Computed values

When the strontium–carbon complex (SrHf–CO) in HfZrO₄ [Pc] (atomically ordered alloy, global-minimum geometry for each charge state q) is calculated with hybrid DFT (HSE06) (remark: the supercell may bias an open shell's anisotropy; its two charges lie on unlike sites or axes; a charge isn't stable at this strain; not checked against measurements), the thermodynamic transition level ε(0/-1) relative to the valence band maximum under +2% biaxial strain in the (001) plane is 3.728 eV.